DFT results

HSE06@PBE gives CuAu-type In$_{0.5}$Ga$_{0.5}$P (+1.5% biaxial strain parallel to (001)) a computed energy band gap of 1.7 eV. Measurements on unstrained In0.5Ga0.5P (phase not stated) find a band gap of 1.8 eV.
DFT-r2SCAN gives bcc Mo (sheared by +2.25% between the [110] and [001] axes) a computed energy band gap of 0.0 eV. In experiments on unstrained Mo (Im-3m), the band gap is 0 eV (a metal, no gap).
PBE0@PBE predicts that zinc-blende ZnS (under biaxial strain of +1.6% in the (001) plane, other dimensions fixed) has a computed energy band gap of 4.0 eV. Experiment gives unstrained ZnS (zincblende, F-43m) a band gap of 3.68 eV (300 K).
HSE03 predicts that antifluorite Rb$_2$S (at 6 GPa) has a computed energy band gap of 3.3 eV.